According to DFT-PBEsol, a nanosheet of HfZrSe2S2 has a mixing energy relative to isostructural HfZrS4 and HfZrSe4 sheets of 1.166 meV atom⁻¹.